First-principles data

PBE run on Mg3PtSe2Te2 (Pmmm) finished: density of states within about 0.2 eV of the Fermi energy = 0.339 states/eV per atom
PET-OMAD-S (machine-learned potential) run on Re3Sb2S3 (No. 189) finished: B_0 = 155 GPa
PBEsol run on RuCaBaO4 (No. 107), ε_biax = -3% in the (001) plane finished: density of states within about 0.2 eV of the Fermi energy = 0.415 states/eV per atom, strain energy per atom = 30.12 meV atom⁻¹, half-trace of the in-plane stress tensor (compression negative) = -12.83 GPa
PBE run on Ba2ZrHfO6 (P4/mmm) (remark: doubtful) finished: directionally averaged hole effective mass (harmonic mean) = 1.219 m₀